Simulation summary

According to MACE-MPA-0 (machine-learned potential), tetragonal cupric oxide (space group P42/mmc) (-1.5% biaxial strain in the (001) plane) has an E_strained − E_unstrained of 2.744 meV per atom and a mean in-plane stress (negative in compression) of -2.653 GPa.

According to GFN1-xTB (tight binding), rhombohedral SiC3 (space group R3m) (+1.5% biaxial strain in the (0001) plane, other dimensions held) has an E_strained − E_unstrained of 7.485 meV per atom and a mean in-plane stress (negative in compression) of 9.318 GPa.

At the MACE-MPA-0 (machine-learned potential) level, tetragonal Pb2HfNbO6 (space group P4/mmm) (-0.5% uniaxial strain along [001]) shows an E_strained − E_unstrained of 0.258 meV per atom and an applied uniaxial stress (σ > 0 for tension) of -1.174 GPa.

At the DFT (PBE) level, rhombohedral In6AlAs4Sb3 (space group R3m) (-2% biaxial strain in the (0001) plane) shows an E_strained − E_unstrained of 7.820 meV per atom and a mean in-plane stress (negative in compression) of -2.030 GPa.

According to DFT (PBE), InGaAs2 (space group P3m1) (+3% biaxial strain in the (11-20) plane, other dimensions held) has an E_strained − E_unstrained of 17.66 meV per atom and a mean in-plane stress (negative in compression) of 3.450 GPa.

According to DFT (PBEsol), orthorhombic NaLiMg2F6 (space group Amm2) (+2% biaxial strain in the (100) plane, other dimensions held) has an E_strained − E_unstrained of 2.523 meV per atom and a mean in-plane stress (negative in compression) of 2.589 GPa.

At the MACE-MPA-0 (machine-learned potential) level, a 2D sheet of Nb2CO2 (-1% biaxial strain in its plane) shows an E_strained − E_unstrained of 3.368 meV per atom and an average in-plane stress σ2D (+ tensile, − compressive) of -3.174 N/m.

According to PET-OMAD-S (machine-learned potential), tetragonal Ta3W2C5 (space group I4/mmm) (+0.8% biaxial strain in the (001) plane) has an E_strained − E_unstrained of 2.962 meV per atom and a mean in-plane stress (negative in compression) of 5.462 GPa.